{"formula": "hcp Mg", "sg": "P63/mmc, No. 194", "expt.": "density 1.74 g/cm³ (HCP, 298 K), cohesive energy 35.6 kcal/mol (heat of atomisation)", "xc": "r²SCAN+rVV10", "theoretical density [g/cm3]": 1.80, "cohesive energy [eV per atom]": 1.82, "total DOS at the Fermi energy [per eV per atom]": 0.364}
{"formula": "BaThPd2P2", "sg": "P63/mmc, No. 194", "xc": "r2SCAN", "K_0 [GPa]": 94}
{"formula": "FeCoSi(210)", "sg": "Pnma, No. 62", "xc": "r2SCAN", "electron work function [eV]": 4.68}
{"formula": "Zr2GaC MAX phase", "case": "Cu interstitial", "xc": "r2SCAN", "binding energy for single-Cu insertion [eV]": 0.60, "relaxation volume of one Cu interstitial [Å3]": 5.1, "change in total magnetic moment of the cell on adding one Cu atom [μB]": 0.00}
{"formula": "BaAuAs(10-12)", "sg": "P63/mmc, No. 194", "xc": "r2SCAN", "molecular CO2 adsorption energy (DFT, r2SCAN) [eV]": -0.96}
{"formula": "Ti5VRh6(121)", "sg": "Immm, No. 71", "xc": "r2SCAN", "surface energy σ [J/m2]": 2.32}
{"formula": "Ti2NbPd(001)", "sg": "P4/mmm, No. 123", "xc": "RPBE", "RPBE adsorption energy of H [eV]": -0.67, "RPBE adsorption energy of N [eV]": -2.81, "RPBE adsorption energy difference E_ads(H) − E_ads(N) [eV]": 2.14}
{"formula": "double perovskite Ba2MnWO6(111)", "sg": "Fm-3m, No. 225", "xc": "r²SCAN+U", "adsorption energy for H2O bound to a cationic metal or metalloid centre [eV]": -0.87, "adsorption energy for CO bound to a cationic metal or metalloid centre [eV]": -0.65, "E_ads(CO) − E_ads(H2O) on a metal or metalloid ion [eV]": 0.22}